DFT results

r2SCAN+U gives Eu2MnSbO7 (space group Imma) a N(E$_F$) with SOC of 0.47 per eV per atom.
r²SCAN predicts that La$_3$Au$_4$Ga$_4$ (space group Immm) has a width of the energy range where the principal components of Re ε differ in sign of 0.00 eV and an average interband ε₂ between 800 and 2500 nm of 35.
r²SCAN predicts that Zn$_3$WN$_4$ (space group I$\bar{4}$2m) has a linear pressure coefficient of E$_g$ of 11.8 meV/GPa, a calculated bandgap volume deformation potential α$_V$ of -1.92 eV, a calculated direct band gap deformation potential ∂E$_g$,dir/∂ln V of -1.67 eV and a bulk modulus B of 163 GPa.
r2SCAN shifted to the HSE06 gap predicts that RuP$_4$ (space group C2/c) has a refractive index n$_b$ at 589 nm of 4.46, a refractive index at 589 nm in a direction 6° from the a axis of 4.58 and a refractive index approximately perpendicular to (001) at a wavelength of 589 nm of 4.94.
r²SCAN predicts that GeSi2P4 (space group P-42m) has a bulk/shear modulus ratio of 1.31, a longitudinal sound velocity v$_L$ of 6.89 km/s, a speed of sound (transverse waves) of 4.24 km/s, an average elastic wave velocity v$_m$ of 4.67 km/s, a Debye temperature of 519 K and a theoretical minimum κ$_L$ of 1.2 W m-1 K-1.
r²SCAN gives Mg3CrRh4 (space group P4/mmm) a DOS(E$_F$) of 0.43 per eV per atom.
r²SCAN gives ScCo$_3$Si$_2$ (space group P6/mmm) a formation enthalpy of -0.57 eV/atom.
r²SCAN predicts that V$_2$Se$_3$ (space group P2$_1$/m) has a net magnetization of 0.00 Bohr magnetons per atom.
r²SCAN gives Y3Sc2Ge3 (space group P63/mcm) a local magnetic moment on Y of 0.04 Bohr magnetons and a local magnetic moment on Sc of 0.15 Bohr magnetons.
r²SCAN gives BaCuSn2 (space group Cmcm) a reflectance trough wavelength of 440 nm and a reflectance at the dip of 43 %.
r²SCAN gives V$_6$NiPd (space group Pm$\bar{3}$) a plasma frequency ω$_p$ of 2.39 eV, a root-mean-square Fermi velocity of 1.79 ×10⁵ m/s and a product of electrical resistivity ρ and carrier mean free path λ of 18.1 ×10⁻¹⁶ Ω m².
r²SCAN gives ScPt$_2$Si$_3$ (space group C2/m) a 44 component of the elastic stiffness tensor in Voigt notation of 65.8 GPa, a 55 component of the elastic stiffness tensor in Voigt notation of 68.7 GPa, a 66 component of the elastic stiffness tensor in Voigt notation of 67.7 GPa, a 15 component of the elastic stiffness tensor in Voigt notation of 17.6 GPa, a 25 component of the elastic stiffness tensor in Voigt notation of -15.9 GPa and a 35 component of the elastic stiffness tensor in Voigt notation of -0.9 GPa.
r2SCAN+rVV10 shifted to the HSE06 gap gives LaBi$_3$O$_4$Br$_4$ (space group Amm2) a n$_∞$ of 2.34, a clamped-ion dielectric permittivity ε(∞) of 5.49, a RI at 589 nm of 2.44, a static electronic birefringence of 0.161, a double refraction for 589 nm light of 0.182 and a ν$_d$ of 18.
r²SCAN gives ScRhAs (space group Pnma) a number of electrons in occupied 3d states per Sc atom of 1.9, a normalized first moment of the occupied Sc 3d projected density of states about E$_F$ of -2.40 eV, a number of electrons in occupied 4d states per Rh atom of 8.3, a normalized first moment of the occupied Rh 4d projected density of states about E$_F$ of -2.86 eV, a number of electrons in occupied 4s states per As atom of 1.5 and a normalized first moment of the occupied As 4s projected density of states about E$_F$ of -12.20 eV.
r2SCAN+rVV10 predicts that Sr4SbAsO (space group I4mm) has a bulk/shear modulus ratio of 1.49, a longitudinal sound velocity v$_L$ of 4.38 km/s, a speed of sound (transverse waves) of 2.61 km/s, an average elastic wave velocity v$_m$ of 2.89 km/s, a Debye temperature of 280 K and a theoretical minimum κ$_L$ of 0.57 W m-1 K-1.
r2SCAN+rVV10 gives RaPb$_5$Br$_{12}$ (space group C2/m) a number of electrons in occupied 6s states per Pb atom of 2.0, a centroid of the occupied Pb 6s PDOS (E$_{VBM}$ = 0) of -6.45 eV, a number of electrons in occupied 6p states per Pb atom of 1.4, a number of electrons in occupied 4p states per Br atom of 5.4 and a centroid of the occupied Br 4p PDOS (E$_{VBM}$ = 0) of -1.62 eV.